Computed values

crystal & symmetry & system & theory & remark & conductance in the ballistic limit [G₀] & ballistic electrical conductance divided by cross-section area [×10¹⁵ S/m²] & ballistic conductance per area normalized to the bulk value & conductivity relative to bulk at the same constant relaxation time \\
\hline
cubic molybdenum (Mo) & Im$\bar{3}$m, No. 229 & free-standing 0.86 nm diameter [111] nanowire, 10 atoms per unit cell, T = 300 K, transport along the wire axis & PBEsol on rescaled r2SCAN geometries & not checked against measurements; functionals differ widely on its moments; the k-mesh may miscount a channel & 11.2 & 1.54 & 1.19 & 0.680 \\